Simulation summary

| Compound | Symmetry | Method | Remark | Magnetization M [μB/atom] |
|---|---|---|---|---|
| monoclinic Fe2Sb2O7 | C2/m, #12 | WC | not the ground state | 0.75 |
| orthorhombic FeCaSrBaO5 | Imm2, #44 | WC | doubtful: the k-mesh, or the interpolation on it, may be too coarse | 0.31 |
| cubic MoCs2Br6 | Fm-3m, #225 | DFT-PBEsol | - | 0.22 |
| MoZr2Se3Te3 | Cm | BEEF-vdW | not the ground state | 0.24 |